hybrid DFT (HSE06) gives Gd2Fe2O3Se2 (I4/mmm) a net spin moment of 2.44 μ_B/atom.